Crystal & Symmetry & Case & Functional & Remark & Result \\
\hline
monoclinic ordered Mg0.2Cd0.8O & Cm, No. 8 & - & PBE+D3(BJ) & - & computed band gap 0.18 eV \\
Ni2CuSn & Ama2 & (010) surface, 9.2 Å film & r²SCAN+rVV10 & - & work function 4.66 eV \\
orthorhombic BaScO2I & Cmcm, No. 63 & - & revPBE & doubtful: it includes the strain energy of another functional's geometry & formation energy -2.76 eV per atom \\
alpha-SnO & - & point defect F(O), substitution level 1/16 & r²SCAN+rVV10 & - & density of states within about 0.4 eV of the Fermi level 0.066 states/eV per atom \\